Computed values

anti-CdI2-type dititanium oxide [P-3m1] by r²SCAN => plasma energy 3.8 eV, root mean square Fermi speed 0.47 ×10⁶ m/s, states of both spins at Fermi level 0.31 per eV per atom, electron phonon coupling lambda 0.24, transport electron phonon coupling 0.28, phonon energy below which half of the transport coupling lies 34 meV
Na2S [Pnma], electrons by HSE06 + spin-orbit coupling => Seebeck coefficient at 300 K (doping 1e+18 per cm³) -328 μV/K, Seebeck coefficient at 300 K (doping 1e+19 per cm³) -147 μV/K, Seebeck coefficient at 300 K (doping 1e+20 per cm³) -40 μV/K